Calculated properties

Q: What does rev-vdW-DF2//r2SCAN+rVV10 give for EtCOOH adsorbed on Si(100)-(2×1), with one Cl on each dimer atom (coverage 0.85 per nm², reacted: 1 of its O on 1 Si, 1 of its C on 1 Si, inserted into a surface bond, and in the surface 1 Si-Si bond opened) (remark: not checked against measurements; other products may be lower)?
A: The reactive adsorption energy from the gas (negative if exothermic) is -0.19 eV.